Simulation summary

compound  space group  case  functional  result  measured
α-Li2O  -  Al replacing Li (Al_Li), substitution level 1/32  r²SCAN  cell parameter a 4.638 Å; average distance from the dopant site to its 4 nearest neighbors 1.821 Å  -
NaTi2Cl6  #162  -  r²SCAN  cell parameter a 6.225 Å; unit cell dimension c 6.289 Å  -
Rh2O3(II)-type Al2O3  -  Pb replacing Al (Pb_Al), substitution level 1/16  r²SCAN  cell parameter a 7.123 Å; unit cell dimension b 4.872 Å; unit cell dimension c 5.027 Å; average distance from the dopant site to its 6 nearest neighbors 2.242 Å; lattice volume change on a per-atom basis 4.871 %  -
MgHfIr2  #225  -  r²SCAN  cell parameter a 6.339 Å; D_calc 15.31 g cm⁻³; mean nearest-neighbour distance 2.745 Å; shortest interatomic distance 2.745 Å  -
CaTiP2O8  #12  As replacing P (As_P), substitution level 1/6  HSE  cell parameter a 8.064 Å; unit cell dimension b 5.256 Å; unit cell dimension c 7.065 Å; average distance from the dopant site to its 4 nearest neighbors 1.679 Å; lattice volume change on a per-atom basis 1.174 %  -
TaNbAsP  #7  -  r²SCAN  cell parameter a 4.797 Å; unit cell dimension b 9.594 Å; unit cell dimension c 6.266 Å  -
Ti2VCN2  I4/mmm  -  r²SCAN  cell parameter a 2.961 Å; unit cell dimension c 12.77 Å; D_calc 5.535 g cm⁻³; mean nearest-neighbour distance 2.078 Å; shortest interatomic distance 2.061 Å  -
Sn2GeSiO8  #10  -  r²SCAN  cell parameter a 4.531 Å; unit cell dimension b 2.995 Å; unit cell dimension c 9.075 Å; D_calc 6.287 g cm⁻³; mean nearest-neighbour distance 1.876 Å; β (conventional cell) 91.33 degrees  -
Y6ZnTe3S2  #12  Cl replacing S (Cl_S), substitution level 1/6  r²SCAN  cell parameter a 7.174 Å; unit cell dimension b 12.40 Å; unit cell dimension c 7.414 Å; average distance from the dopant site to its 6 nearest neighbors 2.959 Å; lattice volume change on a per-atom basis 0.392 %  -
TiMo5Al2  #115  Zn replacing Al (Zn_Al), x_Zn = 25%  r²SCAN  cell parameter a 4.969 Å; unit cell dimension c 4.925 Å; average distance from the dopant site to its 12 nearest neighbors 2.765 Å; lattice volume change on a per-atom basis -0.332 %  -
InGa6N7  #146  -  r²SCAN  cell parameter a 8.555 Å; unit cell dimension c 7.928 Å  -
InS  #58  Rh replacing S (Rh_S), substitution level 1/16  r²SCAN  cell parameter a 4.412 Å; unit cell dimension b 10.73 Å; unit cell dimension c 3.956 Å; average distance from the dopant site to its 3 nearest neighbors 2.663 Å; lattice volume change on a per-atom basis -5.798 %  -
Li5CuO4  #12  Ag replacing Cu (Ag_Cu), substitution level 1/7  HSE  cell parameter a 4.612 Å; unit cell dimension b 9.197 Å; unit cell dimension c 4.599 Å; average distance from the dopant site to its 4 nearest neighbors 1.973 Å; lattice volume change on a per-atom basis 1.104 %  -
Ta2NbW2Mo4  #12  -  GGA-PBEsol  cell parameter a 13.55 Å; unit cell dimension b 3.174 Å; unit cell dimension c 7.100 Å; D_calc 13.84 g cm⁻³; mean nearest-neighbour distance 2.718 Å; β (conventional cell) 108.5 degrees  -
AlB2  P6/mmm  Mn substituting for Al, 1 in 24  r²SCAN  cell parameter a 2.991 Å; unit cell dimension c 3.266 Å; average distance from the dopant site to its 12 nearest neighbors 2.393 Å; lattice volume change on a per-atom basis -0.203 %  -
Li2Sb  #190  -  r²SCAN  cell parameter a 7.911 Å; unit cell dimension c 6.624 Å  a = 7.946, c = 6.527 Å (Mg2Ga type, X-ray diffraction)